When a free-standing (100) slab of antipolar orthorhombic (Pbca) HfO<sub>2</sub> with 6 cation layers (indexed on a 10.0 × 5.2 × 5.0 Å cell, with 1 HF taken up on each face per 26 Å² cell) is calculated with PBEsol on r2SCAN+rVV10 geometries (remark: not checked against measurements; sensitive to the arrangement of H), the unsigned vacuum potential jump ΔV<sub>vac</sub> between opposite faces is 0.00 eV.
When a T-phase (P42/nmc) ZrO<sub>2</sub> (101) film with 5 layers of metal ions and vacuum on both sides (indexed on a 3.6 × 3.6 × 5.2 Å cell, with 4 H2O taken up on each face per 45 Å² cell) is calculated with PBEsol on r2SCAN+rVV10 geometries (remark: not checked against measurements; sensitive to the arrangement of H), the unsigned vacuum potential jump ΔV<sub>vac</sub> between opposite faces is 0.00 eV.
We ran LDA on r2SCAN+rVV10 geometries on a T-phase (P42/nmc) Hf<sub>0.5</sub>Zr<sub>0.5</sub>O<sub>2</sub> (110) film with 6 layers of metal ions and vacuum on both sides (indexed on a 3.6 × 3.6 × 5.2 Å cell, Hf and Zr in alternate planes, with 2 HF taken up on each face per 26 Å² cell) (remark: not checked against measurements; it may have no barrier to the lower form; sensitive to the arrangement of H; only metastable) and found that its unsigned vacuum potential jump ΔV<sub>vac</sub> between opposite faces is 0.00 eV.